Computed values

With HSEsol, we obtain for a (101̄0) slab of Ge₂Mn₆P [P6̄2m, hexagonal] (film 16.4 angstroms in thickness) (remark: doubtful: it includes the strain energy of another functional's geometry) a surface energy of 1.46 J m-2.